At the DFT-r2SCAN level, La-123 (LaBCO) ((001) biaxial strain, ε = +0.8%) (remark: doubtful) shows a N(E) within ~0.4 eV of E<sub>F</sub> of 0.296 states/eV per atom.

According to mBJ, hexagonal Y<sub>2</sub>InGaS<sub>6</sub> (P-6m2) (remark: doubtful) has a direction-averaged hole mass m<sub>h</sub> (harmonic mean) of 0.890 m_0.

According to DFT-PBE, rhombohedral Ga<sub>3</sub>B<sub>2</sub>P<sub>3</sub>Sb<sub>2</sub> (R3m) (P = 4 GPa) has a (V − V<sub>0</sub>)/V<sub>0</sub> of -4.824 %.

According to SCAN, a 2D sheet of MnBiSbTe<sub>4</sub> has an ionization energy of 4.80 eV.

According to DFT-PBE, monoclinic Ni<sub>3</sub>Bi<sub>4</sub> (C2/m) ((001) biaxial strain, ε = +1%) has a N(E) within ~0.2 eV of E<sub>F</sub> of 0.509 states/eV per atom, an energy difference ΔE with respect to the unstrained lattice of 1.283 meV per atom and a ⟨σ<sub>∥</sub>⟩ (tension positive) of 0.948 GPa.

At the DFT-PBE level, Pb2SeTe (R3m) (remark: without LO-TO splitting) shows an ω<sub>max</sub>(Γ) of 147 cm^-1.

At the DFT-PBEsol level, monoclinic HfWO<sub>5</sub> (Cm) ((100) biaxial strain, ε = -0.5%) (remark: doubtful) shows a direction-averaged hole mass m<sub>h</sub> (harmonic mean) of 2.944 m_0.

According to PBE+U, tetragonal K<sub>2</sub>FeV<sub>2</sub>O<sub>7</sub> (P-42<sub>1</sub>m) has a lattice parameter along the a axis of 8.763 Å and a c-axis length of 5.626 Å.

At the DFT-HSE06 level, Zn3S2Te (P3m1) shows a computed band gap of 1.16 eV.

According to PET-OMAD-S (machine-learned potential), double perovskite Na<sub>2</sub>LiAlH<sub>6</sub> (-1% uniaxial deformation along [110]) has an energy difference ΔE with respect to the unstrained lattice of 0.217 meV per atom and a uniaxial stress (tension positive) of -0.726 GPa.

At the PET-MAD-S 1.6 (machine-learned potential) level, orthorhombic HfTi<sub>4</sub>CN<sub>4</sub> (Imm2) shows a min. optical phonon freq. at Γ (imag. as negative) of 132.9 cm^-1.

At the DFT-PBEsol level, stannite CZGeSe (I-42m) ((001) biaxial strain, ε = +1%) shows a lattice parameter along the a axis of 5.618 Å, a c-axis length of 10.96 Å, a calculated density of 5.579 g/cc, a mean NN distance of 2.394 Å, a min. Ge–1NN distance of 2.427 Å and a distance from germanium to the furthest atom in its first coordination sphere of 2.427 Å. Measurements on unstrained Cu2ZnGeSe4 (stannite, I-42m) find a = 5.622, c = 11.06 Å (300 K) and a density of 5.52 g/cm³ (X-ray).